(001) β-BeO surface, 12.1 Å film / HSEsol / CBM depth below vacuum: 1.26 eV [expt.: BeO (P63mc): electron affinity = 1.5 eV]
(110) chalcopyrite CdSnAs2 surface, 6.5 Å film / r²SCAN / CBM depth below vacuum: 4.65 eV [expt.: CdSnAs2 (I-42d): electron affinity = 4.9 eV]
(001) BaSiN2 surface (space group Cmce), 11.3 Å film / GGA-PBE / CBM depth below vacuum: 1.08 eV
Ga2AlPAs2 (space group Cm), (010) surface, 4.0 Å film / r²SCAN / CBM depth below vacuum: 3.62 eV